Computed values

crystalline Nb3AlN4 on top of a-ZrO2, with 7 interfacial O atoms per nm² by r2SCAN (remark: a learned potential made the glass) → Φm,vac (separated metal slab) 6.026 eV
Co3Sb on top of a-HfO2 by r2SCAN (remark: a learned potential made the glass) → Φm,vac (separated metal slab) 4.469 eV, unrelaxed work of separation 0.363 J m⁻²
largely disordered AlBa on amorphous ZrO2 with 2 O/nm² between them by r2SCAN (remark: a learned potential made the glass) → Φm,vac (separated metal slab) 2.527 eV, unrelaxed work of separation 2.920 J m⁻²
crystalline Hf3Ta on amorphous Al2O3 with 7 O/nm² between them by r2SCAN (remark: a learned potential made the glass) → Φm,vac (separated metal slab) 3.897 eV, unrelaxed work of separation 2.208 J m⁻²
Ir3Pb on amorphous HfSiO4 by r2SCAN (remark: a learned potential made the glass) → Φm,vac (separated metal slab) 4.033 eV, unrelaxed work of separation 0.325 J m⁻²
crystalline V3Al on top of a-HfSiO4, with 4.5 interfacial O atoms per nm² by r2SCAN (remark: a learned potential made the glass) → Φm,vac (separated metal slab) 3.809 eV, unrelaxed work of separation 1.483 J m⁻²
Zn3Sn on top of a-ZrO2 by r2SCAN (remark: a learned potential made the glass) → Φm,vac (separated metal slab) 4.193 eV, unrelaxed work of separation 0.713 J m⁻²
crystalline Ta3MoN4 on top of a-Al2O3, with 2 interfacial O atoms per nm² by r2SCAN (remark: a learned potential made the glass) → Φm,vac (separated metal slab) 5.911 eV, unrelaxed work of separation 1.839 J m⁻²
crystalline Ni3W on top of a-ZrO2 by r2SCAN (remark: a learned potential made the glass) → Φm,vac (separated metal slab) 4.834 eV, unrelaxed work of separation 2.468 J m⁻²
AlZr on amorphous HfO2 by r2SCAN (remark: a learned potential made the glass) → Φm,vac (separated metal slab) 3.674 eV, unrelaxed work of separation 2.404 J m⁻²
crystalline Os3Rh on top of a-HfSiO4, with 2 interfacial O atoms per nm² by r2SCAN (remark: a learned potential made the glass) → Φm,vac (separated metal slab) 5.601 eV, unrelaxed work of separation 1.134 J m⁻²
Ta3Ru on amorphous ZrO2 by r2SCAN (remark: a learned potential made the glass) → Φm,vac (separated metal slab) 4.043 eV, unrelaxed work of separation 3.408 J m⁻²
crystalline ReTa on top of a-ZrO2 by r2SCAN (remark: a learned potential made the glass) → Φm,vac (separated metal slab) 4.653 eV, unrelaxed work of separation 3.932 J m⁻²
largely disordered AlHf on amorphous HfO2 with 7 O/nm² between them by r2SCAN (remark: a learned potential made the glass) → Φm,vac (separated metal slab) 3.927 eV
largely disordered AuLa on top of a-Al2O3 by r2SCAN (remark: a learned potential made the glass) → Φm,vac (separated metal slab) 2.621 eV, unrelaxed work of separation 3.327 J m⁻²
crystalline NiRu on top of a-ZrO2, with 4.5 interfacial O atoms per nm² by r2SCAN (remark: a learned potential made the glass) → Φm,vac (separated metal slab) 5.901 eV, unrelaxed work of separation 2.193 J m⁻²
crystalline Re3Zn on top of a-Al2O3 by r2SCAN (remark: a learned potential made the glass) → Φm,vac (separated metal slab) 5.015 eV, unrelaxed work of separation 1.518 J m⁻²
V3Tl on top of a-ZrO2 by r2SCAN (remark: a learned potential made the glass) → Φm,vac (separated metal slab) 4.063 eV, unrelaxed work of separation 0.951 J m⁻²
crystalline Mo3AlC4 on top of a-Al2O3, with 7 interfacial O atoms per nm² by r2SCAN (remark: a learned potential made the glass) → Φm,vac (separated metal slab) 5.142 eV
Hf3La on top of a-HfSiO4 by r2SCAN (remark: a learned potential made the glass) → Φm,vac (separated metal slab) 2.637 eV, unrelaxed work of separation 2.598 J m⁻²
largely disordered BaMo on amorphous ZrO2 by r2SCAN (remark: a learned potential made the glass) → Φm,vac (separated metal slab) 2.489 eV, unrelaxed work of separation 3.388 J m⁻²
crystalline Nb3Ru on amorphous HfSiO4 with 4.5 O/nm² between them by r2SCAN (remark: a learned potential made the glass) → Φm,vac (separated metal slab) 4.764 eV, unrelaxed work of separation 1.733 J m⁻²
crystalline TaZr on top of a-ZrO2, with 4.5 interfacial O atoms per nm² by r2SCAN (remark: a learned potential made the glass) → Φm,vac (separated metal slab) 3.739 eV, unrelaxed work of separation 3.828 J m⁻²
Mo on top of a-HfSiO4 by r2SCAN (remark: a learned potential made the glass) → Φm,vac (separated metal slab) 3.942 eV, unrelaxed work of separation 1.586 J m⁻²